Formula; Symmetry; Method; Remark; Heat of formation [eV atom⁻¹]
hexagonal cadmium aluminum boride CdAlB4; P6/mmm; LDA; doubtful: it includes the strain energy of another functional's geometry; 0.20